Calculated properties

| Compound | Symmetry | Case | Functional | Remark | Result |
|---|---|---|---|---|---|
| tetragonal FeMo4Nb5 | P4/mmm | (1 1 0) face, 9.0 Å film | PBEsol | doubtful | electronic DOS in a window of about ±0.2 eV centered on the Fermi energy 0.894 states/eV per atom |
| trigonal Ga2Pd2YBa | P-3m1 | (11-20) face, 9.0 Å film | HISS | - | electronic DOS in a window of about ±0.2 eV centered on the Fermi energy 0.623 states/eV per atom |
| Zr2ZnAl | Amm2 | - | PBEsol | - | electronic DOS in a window of about ±0.2 eV centered on the Fermi energy 1.204 states/eV per atom; average Fermi velocity 2.848 10⁵ m/s; G_VRH 60.10 GPa; aggregate Young's modulus Y (VRH) 152.7 GPa; ν (Hill average) 0.270; polycrystalline longitudinal sound velocity 5.612 km/s |
| trigonal Cu4PtCo | P-3m1 | - | WC | - | electronic DOS in a window of about ±0.2 eV centered on the Fermi energy 0.587 states/eV per atom; spin polarization near the Fermi level -42.92 %; maximum atom-resolved spin moment 1.625 μB |
| monoclinic CdAuCs2O | P21/m | - | PBEsol | - | electronic DOS in a window of about ±0.2 eV centered on the Fermi energy 0.204 states/eV per atom; G_VRH 4.16 GPa; aggregate Young's modulus Y (VRH) 11.52 GPa; ν (Hill average) 0.385; polycrystalline longitudinal sound velocity 1.851 km/s; polycrystalline transverse sound velocity 0.800 km/s |
| cubic SnRuMn2 | F-43m | - | LDA | doubtful | electronic DOS in a window of about ±0.2 eV centered on the Fermi energy 0.508 states/eV per atom; average Fermi velocity 2.034 10⁵ m/s; spin polarization near the Fermi level 89.72 %; maximum atom-resolved spin moment 2.866 μB |
| Y4InSe3 | I4/mmm | (100) surface, 14.5 Å film | BEEF-vdW | - | electronic DOS in a window of about ±0.2 eV centered on the Fermi energy 0.324 states/eV per atom |
| Mn2Fe3Pd | C2/m | (010) surface, 7.0 Å film | r2SCAN | - | electronic DOS in a window of about ±0.2 eV centered on the Fermi energy 0.740 states/eV per atom; spin polarization near the Fermi level -54.43 %; maximum atom-resolved spin moment 3.949 μB |
| tetragonal Rh2FeTi3 | P4/mmm | - | PBEsol | - | electronic DOS in a window of about ±0.2 eV centered on the Fermi energy 0.912 states/eV per atom |
| tetragonal Ir2Ti2Ca | I4/mmm | (1 0 0) face, 8.4 Å film | BLYP | - | electronic DOS in a window of about ±0.2 eV centered on the Fermi energy 1.027 states/eV per atom |
| orthorhombic Bi2In2CuAg | F222 | (1 1 0) face, 7.2 Å film | PBEsol | doubtful | electronic DOS in a window of about ±0.2 eV centered on the Fermi energy 0.560 states/eV per atom |
| Ta3Mo4Cr | P4/mmm | - | HSEsol | - | electronic DOS in a window of about ±0.2 eV centered on the Fermi energy 0.417 states/eV per atom |
| tetragonal NiPt2CoFe6 | P4mm | - | HSEsol | - | electronic DOS in a window of about ±0.2 eV centered on the Fermi energy 0.365 states/eV per atom; spin polarization near the Fermi level -43.50 %; maximum atom-resolved spin moment 3.507 μB |
| V5TaC4 | - | film with its surfaces parallel to the (100) planes, about 12 Å thick (on the ordered crystal's own axes), with Nb for the outermost V | r2SCAN | - | electronic DOS in a window of about ±0.2 eV centered on the Fermi energy 0.551 states/eV per atom |
| SrCa5Zn4 | P4/mmm | (101) surface, 10.8 Å film | r2SCAN | doubtful | electronic DOS in a window of about ±0.2 eV centered on the Fermi energy 0.861 states/eV per atom |
| cubic GaFeMn2 | F-43m | (1 1 0) face, 8.0 Å film | rev-vdW-DF2 | doubtful | electronic DOS in a window of about ±0.2 eV centered on the Fermi energy 1.200 states/eV per atom; spin polarization near the Fermi level 16.23 %; maximum atom-resolved spin moment 2.773 μB |